Computed values

compound	symmetry	case	functional	remark	result
hexagonal Cr₆ZrGe₆	P6/mmm	-	PET-OMat-S (machine-learned potential)	-	formation energy from the elements -0.2 eV per atom
In₂Hf	-	film, in (001) orientation,, ≈13 Å thick, In → Al substitution at the outermost In sites	HSE06	-	D(E) averaged from about 0.2 eV below to about 0.2 eV above EF 0.313 states/eV per atom
Cd4TeSe3	P-43m	-	r2SCAN	-	volume per atom 30 Å^3/atom
trigonal Al₄Ga₄Te₃Se₅	P3m1	arsenic replacing tellurium (site 1 of 3), 1 of 9 replaced	r²SCAN+D3(BJ)	doubtful	total magnetic moment per cell 0.333 Bohr magnetons; maximum site-projected spin moment 0.049 Bohr magnetons
double perovskite WNiCa₂O₆(010) surface	-	8.3 Å thick layer	r2SCAN	-	conduction band minimum below the vacuum level 4.0 eV
orthorhombic AlAu₂(100) surface	Pnma	10.2 Å thick layer	HSE06	-	E_vac − EF 4.6 eV
cubic Pt₄LaGe₁₂	Im-3	neutral interstitial hydrogen, pure-element reservoirs, 34-atom supercell	HSE06	doubtful: it includes the strain energy of another functional's geometry	formation enthalpy 0.3 eV
Pt5Ag3	Cmmm	neutral Pt vacancy (site 3 of 3), 32-atom cell, Pt-rich	r²SCAN+SOC	doubtful: it includes the strain energy of another functional's geometry	formation enthalpy 1.0 eV